Simulation summary

hcp Ru(0001) capped with MnP-type PdSi(010), sequence from the lowest layer up, 16:3 near-coincidence of surface cells, strains within 1.6%, 9° rotation between one crystal's close-packed rows and the next's | DFT (PBEsol) (remark: the same calculation in r2SCAN missed its lab check; an idealized interface; a lower structure may exist) | work of adhesion between the lower Ru and the upper PdSi: 3.87 J m⁻²
amorphous Al2O3 on monolayer MoS2, O atom (bonded to 3 Al at 1.72 to 1.82 Å; 2.4 Å from the defect's centre; 2.6 Å into the amorphous Al2O3 from the interface) at an O dangling bond (backed by one Al) (charge -1; 1.3 Å into the amorphous Al2O3 from the interface) in a stack | PBEsol ΔSCF on HSE06+D3(BJ) geometries (remark: atoms' shifts narrowly missed their lab check; one small model of the interface) | ΔE_B(O 1s) referenced to the average line position inside the a-Al2O3 layer without the defect: -0.10 eV | initial-state component of the O 1s binding-energy shift, referenced to the average peak position inside the pristine a-Al2O3: -0.14 eV | O 1s final-state shift, referenced to the mean peak position in the interior of the pristine amorphous Al2O3: 0.04 eV
Si (Fd-3m), cleavage through a sheet of interstitial He in the (111) plane, 1.95 He per nm² or 1 per 4 primitive cells of the plane, neutral cell, cut between atomic planes 2.36 Å apart, with He in the crystal before cleaving | DFT (r2SCAN) | partial charge on helium from Bader analysis: -0.09 e | shortest helium-silicon distance: 2.396 Å | sheet-normal dilatation: 0.04 Å
amorphous HfO2 with 6.7 OH per nm², reaction [C6H13S]* + HfCl4 → Cl* + [C6H13S]HfCl3 at a full inhibitor layer of hexanethiol (bound by HexSH + OH* → C6H13S* + H2O; 4.2 per nm²), 1.19 nm² cell, gas at 10 Pa | transition-state theory on ωB97M-V//r2SCAN+rVV10 (remark: not checked against measurements; from a constrained structure, not a true saddle; one patch of a glass that a learned potential made; the top may be a constrained point on the way into the layer; with estimated vibrations) | Arrhenius activation energy of the surface reaction starting from the adsorbed state at 250 °C: 1.14 eV | log10[k(250 °C)/s⁻¹] for the adsorbed precursor state reacting: 2.1 | lg of the reactive collision probability at the surface at 250 °C: -6.6
amorphous In-Zn-O with In:Zn = 1:3, In atom (bonded to 6 O at 2.12 to 2.35 Å), melt-quench model no. 4, without defects | r2SCAN with semicore states (remark: such values missed their lab check, which had only other elements; a learned potential made the glass; the sign means little, as η is near 1) | ¹¹⁵In C_Q: 141 MHz
hydroxylated bixbyite-phase In2O3(111) with 3.4 × 10¹⁴ bridging OH per cm², band of the O-H stretch of OH bonded to three In (3 modes per cell), computational cell 1.8 nm² in area | r2SCAN+rVV10 (remark: not checked against measurements) | infrared intensity per cell for polarization perpendicular to the surface: 47 km/mol
gaseous AlEt2Cl, name: chlorodiethylaluminium | r2SCAN-D4//ωB97X-D3(BJ) | AIE: 8.46 eV
process e⁻ + MgCl(NCO) → MgCl⁻ + NCO (DEA, gas phase) | r2SCAN-D4//ωB97X-D3(BJ) (remark: not checked against measurements) | thermochemical threshold at 0 K: 3.16 eV
gas-phase dissociative ionization e⁻ + PCl2(NHMe) → PCl(NHMe)⁺ + Cl + 2 e⁻ | CCSD(T)//ωB97X-D3(BJ) (remark: not checked against measurements) | thermochemical threshold at 0 K: 10.32 eV
pristine TiN(100), reaction MoF6 → MoF6* (between the inhibitors) at a full inhibitor layer of butanal (bound by butanal → C4H7O* + ½ H2; 5.6 per nm²), less one molecule per cell,, cell footprint 1.78 nm², gas pressure set to 10 Pa | transition-state theory on r2SCAN+rVV10 (remark: not checked against measurements; a lower path may exist; from a constrained structure, not a true saddle; the top may be a constrained point on the way into the layer; with estimated vibrations) | log10 of the site-normalized net reaction rate in s⁻¹ at 250 °C, with competing channels neglected: -13.8 | log10 of the site-normalized net reaction rate in s⁻¹ at 400 °C, with competing channels neglected: -7.5 | log10 of the site-normalized net reaction rate in s⁻¹ at 550 °C, with competing channels neglected: -3.4
gas-phase reaction Zr(OMe)3(OEt) → Zr(OMe)2(OEt) + OMe | ωB97M-V//PBE0-D3(BJ) (remark: not checked against measurements) | reaction enthalpy for bond cleavage at 298 K: 464.7 kJ/mol | ΔG (298 K, 1 bar): 410 kJ/mol | ΔG (500 K, 1 bar): 370 kJ/mol | ΔG (700 K, 1 bar): 329 kJ/mol
gallium(III) phosphide (GaP), P antisite on the Ga site (PGa), charge +2, Td symmetry, atom: the defect's P, with 4 P as neighbours | DFT (r2SCAN) (remark: further local modes may be missing) | Einstein frequency along the stiffest axis (all other atoms fixed): 343 cm⁻¹ | Einstein-oscillator wavenumber ν̃_E for one atom vibrating along its second-stiffest axis in an otherwise rigid lattice: 343 cm⁻¹ | single-atom vibrational frequency in the softest direction with all other atoms frozen: 343 cm⁻¹
the gas-phase dissociation SnMeI → SnI + CH3 | CCSD(T)//ωB97X-D3(BJ) (remark: not checked against measurements) | BDE at 0 K: 2.29 eV
amorphous In-Ga-O with In:Ga = 1:5, Ga atom (bonded to 4 O; 3.07 Å from the defect) at interstitial H (charge -1; as a hydroxyl; nearest metals Ga at 2.6 Å, Ga at 2.6 Å, In at 2.8 Å, Ga at 3.1 Å and Ga at 3.1 Å) | LAK on r2SCAN geometries (remark: such values missed their lab check; a learned potential made the glass; metals trap two of the electrons, and in HSE06 such forms are almost never as stable as charge +1) | quadrupole interaction constant C_Q of the ⁷¹Ga nucleus: -5.8 MHz
Pca2₁ ZrO2 with 3.12% Sr on cation sites, compensated by vacancies on 1.56% of O sites, biaxially strained (+2%) (111) film, single Zr31SrO63 SQS, coherent polarization reversal by exchange of the polar and nonpolar spacer layers | r2SCAN+rVV10 | V‡ per cation site: 34.70 Å^3 | calculated bandgap energy (at the transition state): 4.17 eV
amorphous InGaZnO4 with 6.9×10¹⁴ OH/cm², reaction O-H* + O-Sn(NMe2)3* → (O)2Sn(NMe2)2* + HNMe2 (later ligand exchange; following O-H* + Sn(NMe2)4 → O-Sn(NMe2)3* + HNMe2; the grafted Sn is bonded to two O of the surface), slab model with a 1.16 nm² lateral cell | r2SCAN+rVV10 (remark: this method missed its lab check on barriers; one patch of a glass that a learned potential made; other bonds change too) | energy barrier of the reverse surface reaction, from adsorbed products: 0.07 eV | E_a,overall incl. desorption (largest energy increase from any state to a later one): 2.60 eV